{"formula": "monoclinic HfO₂", "sg": "P2₁/c", "case": "carbon–magnesium complex (C_{O}–Mg_{Hf}), energetically preferred configuration in each charge state", "xc": "DFT-r2SCAN", "remark": "not checked against measurements", "relaxation volume (charge 0) [Å³]": 2.7}
{"formula": "BCl3 adsorbed on bare TiN(111), ending in Ti", "case": "coverage 1.08 per nm², reacted: split into BCl (on Ti) and 2 × Cl (on Ti), 2 B-Cl bonds opened", "xc": "rev-vdW-DF2", "remark": "the same calculation in r2SCAN+rVV10 missed its lab check; other products may be lower", "reactive adsorption energy from the gas (negative if exothermic) [eV]": -6.32}
{"formula": "wurtzite Al₀.₈₃Sc₀.₁₇N doped with O (12.5% of anion sites), charge-compensated by cation vacancies (4.17% of cation sites)", "case": "zero stress, single Al₃₈Sc₈N₄₂O₆ SQS, monodomain state", "xc": "DFT (LDA)", "remark": "the same calculation in r2SCAN+rVV10 missed its lab check", "piezoelectric constant d33 [pm/V]": 18.6, "piezoelectric constant d31 [pm/V]": -7.3, "piezoelectric constant d15 [pm/V]": -3.1, "piezoelectric constant d33,f of a clamped film (along c) [pm/V]": 10.60}
{"formula": "clean Si(111)-2×2 with adatoms", "case": "neutral Sn atom on Si's site, 1.54 nm² cell", "xc": "RPBE//r²SCAN+rVV10", "remark": "r2SCAN+rVV10 missed its lab check", "segregation energy from the sixth atomic layer to an adatom's place (negative if favourable) [eV]": -1.29, "segregation energy from the sixth atomic layer to the top atomic layer (a site that bears an adatom) (negative if favourable) [eV]": -0.64, "segregation energy from the sixth atomic layer to the top atomic layer (a threefold site) (negative if favourable) [eV]": -0.77, "segregation energy from the sixth atomic layer to the second atomic layer (negative if favourable) [eV]": -0.44, "segregation energy from the sixth atomic layer to the third atomic layer (negative if favourable) [eV]": -0.20}
{"formula": "B1 MgO with 4 substitutional Be on the Mg sublattice per 16-formula-unit supercell", "case": "one quasi-random cell, (111) film clamped to the lattice of VN, space group P1, pseudocubic axes a ≤ b ≤ c, single domain at 0 K and fixed strain", "xc": "r²SCAN+rVV10 with PBEsol's Born charges and ε∞", "remark": "this method missed its lab check; for one orientation of the dopants; r2SCAN+rVV10 misses the rise in permittivity seen in real (Be,Mg)O films", "mean static permittivity": 9.55, "static permittivity normal to the film": 10.0, "static permittivity along a": 9.48, "static permittivity along b": 8.96, "static permittivity along c": 10.2}
{"formula": "sulfur impurity at a Σ13 (320)/[001] symmetric tilt grain boundary in face-centered cubic copper", "case": "number of solute atoms per unit GB area = 1.45 nm⁻²", "xc": "DFT-PBEsol", "remark": "the same calculation in r2SCAN missed its lab check", "segregation energy from its most stable site in bulk Cu (negative if bound) (most stable site) [eV]": -0.84}
{"formula": "amorphous Si₂N₂O with surface coverages of 1.7 nm⁻² for NH₂, 3.4 nm⁻² for OH and 3.4 nm⁻² for NH", "case": "reaction AsH3 → AsH2* + H* (with the H going to the surface's N or O, opening one of the surface's Si-N bonds), 1.18 nm² periodic slab model", "xc": "optB88-vdW//r²SCAN+rVV10", "remark": "not checked against measurements; its edge-sharing tetrahedra may be unusually reactive; one patch of a glass that a learned potential made; the slab has a lower form", "reaction energy (from the separated reactants to the adsorbed products, with the surface annealed) [eV]": -0.20}
{"formula": "aqueous cleavage of the Si-O bond of SiF2-O in the ring SiF2O(SiH2O)2 (a cluster model of strained SiO2) by water", "case": "extra explicit H2O: 3, medium: pure water, mechanism: associative", "xc": "ωB97M-V/SMD//B3LYP-D4", "remark": "this method missed its lab check", "electronic energy of the product complex relative to the separated reactants [kJ/mol]": -40.7}
{"formula": "Mg-doped monoclinic HfO₂ (P21/c) with Mg on 3.12% of cation sites and charge-compensating vacancies on 1.56% of O sites", "case": "in-plane lattice fixed to the polar phase's (111) plane at +3% biaxial strain, most stable orientation of this phase, one Hf₃₁MgO₆₃ special quasirandom structure", "xc": "r²SCAN+rVV10", "mean Bader charge of Mg [e]": 1.77, "mean Bader charge of Hf [e]": 2.72, "mean Bader charge of O [e]": -1.37}
{"formula": "otherwise H-terminated Si(110)", "case": "band of the bend of H bonded to two Si (one mode per cell) at the reacting site after the step SiH3* → SiH* + H2(g) (at two bonded surface atoms (Ge-SiH3 and Ge-H)), slab model with a cell area of 1.3 nm²", "xc": "rev-vdW-DF2", "remark": "not checked against measurements; the product may have lower forms", "infrared intensity (per cell, field normal to the surface) [km/mol]": 1.7}
{"formula": "β-Si₃N₄", "case": "arsenic-on-silicon substitution (As_{Si}), charge state -1, As relaxed off-center, resembling an interstitial–vacancy pair", "xc": "HSE06 (partly with r²SCAN force constants) + T-matrix", "remark": "not checked against measurements; the defect's scattering is probably a little low; a weak resonance can come from the cell's size; this method makes the pure crystal's conductivity far too high", "resonant phonon-scattering frequency [THz]": 4.4}
{"formula": "tetragonal CuAl₂", "sg": "I4/mcm", "case": "off-stoichiometric, +0.2 at.% Cu", "xc": "RPBE + dilute-defect thermodynamics", "remark": "the same calculation in r2SCAN missed its lab check on diffusion in compounds; a lower path may exist", "effective activation energy at 300 °C of diffusion by the Cu antisite-vacancy pair, formation plus migration (along c) [eV]": 1.41}
{"formula": "gaseous ScCp2Cl", "case": "10 Pa in 100 Pa of N2", "xc": "PBE0-D3(BJ)", "remark": "not checked against measurements", "log10 of the equilibrium fraction of formula units that are monomers (100 °C)": -3.3, "log10 of the equilibrium fraction of formula units that are monomers (200 °C)": -0.9, "log10 of the equilibrium fraction of formula units that are monomers (300 °C)": 0.0, "log10 of the equilibrium fraction of formula units that are monomers (400 °C)": 0.0}
{"formula": "zinc-blende GeSi", "sg": "F-43m", "case": "Ni on Si's site", "xc": "DD-RSH-CAM", "distance from the Ni atom to its nearest neighbour, Ge (charge 0) [Å]": 2.39, "displacement of the Ni atom from the lattice site (charge 0) [Å]": 0.19, "distance from the Ni atom to its nearest neighbour, Ge (charge -1) [Å]": 2.37, "displacement of the Ni atom from the lattice site (charge -1) [Å]": 0.14, "distance from the Ni atom to its nearest neighbour, Ge (charge -2) [Å]": 2.38, "displacement of the Ni atom from the lattice site (charge -2) [Å]": 0.11}
{"formula": "entrance-channel complex of the gas-phase MoO₂Br₂ + HOSiH₂OSiH₂OH → MoO₂(OSiH₂OSiH₂OH)Br + HBr reaction", "case": "singlet; path: proton relay through the neighboring OH; second reactant: a molecular model of a pair of neighbouring silanols; surface modeled: silica", "xc": "ωB97M-V//ωB97X-D3(BJ)", "remark": "not checked against measurements", "enthalpy at 298 K relative to the separated reactants [kJ/mol]": -73.2}
{"formula": "fluorinated wurtzite ZnO(10-10), with 11.9 F per nm²", "case": "ligand transfer F* + HI → I* + HF, which hands I to a top Zn atom (originally bonded to 4 F and 1 O), 1.34 nm² cell", "xc": "r²SCAN+rVV10", "remark": "the surface is metastable, as it has a lower form", "I-Zn distance at the transition state (a bond that the reaction forms) [Å]": 4.00, "H-F distance at the transition state (a bond that the reaction forms) [Å]": 1.24, "H-I distance at the transition state (a bond that the reaction breaks) [Å]": 1.82, "F-Zn distance at the transition state (a bond that the reaction breaks) [Å]": 2.07, "lower bound on the transition state's imaginary frequency [cm-1]": 160}
{"formula": "amorphous In-Ga-Zn-O (In:Ga:Zn = 1:3:2)", "case": "O atom (bonded to 1 Ga and 3 Zn; 2.79 Å from the defect) at interstitial H (charge -1; as H on metal; nearest metals Ga at 1.6 Å, Ga at 2.4 Å, Zn at 2.4 Å, Ga at 2.8 Å and Zn at 2.9 Å)", "xc": "LAK on r²SCAN geometries", "remark": "such values missed their lab check; a learned potential made the glass; usually not the lowest form at this charge; includes a lasting rearrangement of the glass", "quadrupole coupling C_Q of ¹⁷O [MHz]": -3.20}
{"formula": "atomic F adsorbed on fluorinated α-Al2O3(0001), with 15.3 bridging F per nm²", "case": "areal density of adsorbates: 0.73 nm⁻²", "xc": "r²SCAN+rVV10", "remark": "the gap nearly closes, so it's sensitive to the cell and method; a bond of the surface opens", "net Bader charge on the adsorbate [e]": -0.86, "vacuum level shift on adsorption [eV]": -0.03, "magnitude of the adsorbate's Hirshfeld spin moment [μB]": 0.00}
{"formula": "breakup of the free negative ion NbO(OH)⁻ into Nb(OH) and O⁻ fragments", "xc": "ωB97M-V//ωB97X-D3(BJ)", "remark": "not checked against measurements; a ground state's spin is unsure", "dissociation energy at 0 K [eV]": 6.97}
{"formula": "NH₃* → NH₂* + H* on Mo(321) precovered with 9.0 C/nm²", "case": "periodic surface cell of 1.11 square nanometres", "xc": "harmonic transition-state theory on rev-vdW-DF2", "remark": "this method missed its lab check on clean surfaces' barriers; the surface itself rearranges; the layer rearranges into a higher form than its reference, and a lower one may exist; the search may have missed a lower arrangement of the layer; may include a further rebuilding of the surface", "log10 of the backward rate constant in s⁻¹ (300 °C, per site at unit coverages)": -0.1}
{"formula": "InGaZnO₄ (amorphous, quench rate = 3 K/ps)", "case": "O atom (bonded to 2 Ga and 2 Zn; 3.27 Å from the defect) at an O vacancy holding one H (charge -1; as H on metal; the missing O was bonded to 2 In, 1 Ga and 1 Zn; nearest metals In at 1.3 Å, In at 2.1 Å, Ga at 2.3 Å, Zn at 2.7 Å and Ga at 3.4 Å)", "xc": "DFT-r2SCAN", "remark": "not checked against measurements; a learned potential made the glass; metals trap two of the electrons, and in HSE06 such forms are almost never as stable as charge +1; without the cell's charged background, about 0.2 eV higher per unit of positive charge; with the core hole its sign may differ", "initial-state O 1s binding-energy shift (relative to its element's mean in the defect-free film) [eV]": 1.10, "initial-state O 1s binding-energy shift (relative to the same atom without the defect) [eV]": 0.49}
{"formula": "Ru(Me-amd)2(CO) adsorbed on Al-terminated RuAl(100)", "case": "Me-amd: N,N'-dimethylacetamidinate", "xc": "rev-vdW-DF2", "shortest bond from adsorbate Ru to surface Al [Å]": 2.55, "shortest bond from adsorbate N to surface Al [Å]": 1.97, "longest C-N bond length within the adsorbate [Å]": 1.48, "C-C bond length within the adsorbate [Å]": 1.51, "longest Ru-N bond length within the adsorbate [Å]": 2.44, "longest Ru-C bond length within the adsorbate [Å]": 2.12}
{"formula": "bare Si(001)(2×1) in a four-dimer periodic model", "case": "neutral Sb atom on Si's site, 1.18 nm² simulation cell", "xc": "r²SCAN+rVV10", "remark": "this method missed its lab check", "segregation energy from the ninth atomic layer to the top atomic layer (negative if favourable) [eV]": -1.76, "segregation energy from the ninth atomic layer to the second atomic layer (negative if favourable) [eV]": -0.60, "segregation energy from the ninth atomic layer to the third atomic layer (between the dimer rows) (negative if favourable) [eV]": -0.51, "segregation energy from the ninth atomic layer to the third atomic layer (under a dimer row) (negative if favourable) [eV]": -0.31, "segregation energy from the ninth atomic layer to the fourth atomic layer (between the dimer rows) (negative if favourable) [eV]": -0.46, "segregation energy from the ninth atomic layer to the fourth atomic layer (under a dimer row) (negative if favourable) [eV]": -0.40}
{"formula": "solid YF₃", "sg": "Pnma", "case": "etch reaction YF3(s) + H(Me2amd)(g) → YF2(Me2amd)(g) + HF(g) (Me2amd = N,N'-dimethylacetamidinate)", "xc": "HSE06-D3(BJ)//r²SCAN+rVV10", "remark": "only r2SCAN+rVV10 has a lab check's verdict", "overall reaction energy per atom removed [eV]": 4.42}
{"formula": "cubic Rh", "sg": "Fm3̄m", "case": "unsupported 2.29-nm-thick nanosheet with (110) faces, made, 17-layer slab", "xc": "RPBE on rescaled r²SCAN geometries", "remark": "functionals differ widely on its moments", "largest atomic magnetic moment [μB]": 0.00}
{"formula": "gaseous Y(NH2)3⁻", "case": "doublet, anion of: triamidoyttrium", "xc": "ωB97X-D3(BJ)", "Hirshfeld charge on the Y atom [e]": 0.12, "Hirshfeld charge on each amido ligand [e]": -0.37, "Hirshfeld spin population on the Y atom": 0.91, "Hirshfeld spin population on each amido ligand": 0.03}
{"formula": "gas-phase dissociative ionization e⁻ + ScHEt2 → ScHEt + C2H5⁺ + 2 e⁻", "xc": "PBE0-D3(BJ)//ωB97X-D3(BJ)", "remark": "not checked against measurements", "thermochemical threshold energy at 0 K [eV]": 10.92}
{"formula": "gas-phase reaction TiCp(NMe2)3 + HF → TiF(NMe2)3 + CpH", "xc": "CCSD(T)//PBE0-D3(BJ)", "remark": "not checked against measurements; the barrier from the reactants' complex may be much higher", "activation enthalpy at 298 K (one step, from separated reactants) [kJ/mol]": 55.3}
{"formula": "amorphous In-Zn oxide (In:Zn = 1:2)", "case": "O atom (bonded to 1 In and 3 Zn; 3.14 Å from the defect) at an O vacancy holding one H (charge +1; as H on metal; the missing O was bonded to 2 In and 2 Zn; nearest metals Zn at 2.0 Å, Zn at 2.1 Å, In at 2.1 Å, In at 2.4 Å and Zn at 3.4 Å)", "xc": "HSE06 on r²SCAN geometries", "remark": "such values missed their lab check; a learned potential made the glass; the sign means little, as η is near 1", "quadrupole coupling C_Q of ¹⁷O [MHz]": -1.54}
{"formula": "non-crystalline Ga-Zn oxide of metal composition Ga:Zn = 1:1", "case": "O atom (bonded to 2 Ga and 1 Zn; 3.27 Å from the defect) at an O vacancy holding one H (charge +1; as H on metal; the missing O was bonded to 1 Ga and 3 Zn; nearest metals Zn at 1.7 Å, Zn at 1.8 Å, Zn at 2.6 Å, Ga at 3.2 Å and Ga at 3.2 Å)", "xc": "DFT-r2SCAN", "remark": "not checked against measurements; a learned potential made the glass; includes a lasting rearrangement of the glass; without the cell's charged background, about 0.2 eV higher per unit of positive charge; with the core hole its sign may differ", "initial-state O 1s binding-energy shift (relative to its element's mean in the defect-free film) [eV]": 0.51, "initial-state O 1s binding-energy shift (relative to the same atom without the defect) [eV]": 0.20}
{"formula": "calcium- and silicon-codoped wurtzite AlN, with 16.7% and 16.7% of cation sites occupied, respectively", "case": "film orientation (0001), +3% biaxial strain, single quasi-random Al₃₂Ca₈Si₈N₄₈ supercell, mono-domain", "xc": "r²SCAN+rVV10", "remark": "this method missed its lab check", "piezoelectric constant d33,f of a clamped film (along its normal) [pm/V]": 6.79}
{"formula": "W_i in amorphous Ir₄₅Ta₅₅", "case": "starting positions at the largest voids, after relaxation, mean over sites", "xc": "DFT-r2SCAN", "remark": "a learned potential made the glass", "Bader charge of W (at rest) [e]": -0.03, "Bader volume of W (at rest) [Å³]": 17.0, "magnetic moment of W (at rest) [μB]": 0.0, "distance from W to its nearest atom (at rest) [Å]": 2.53}